Computed values

formula, symmetry, case, method, semilocal electron affinity χ = E_vac − EC [eV], semilocal ionisation potential IP = E_vac − EV [eV]
trigonal CdRe₂O₈, "P3̄m1, #164", (0001)-oriented surface, r²SCAN+rVV10, 4.77, 9.27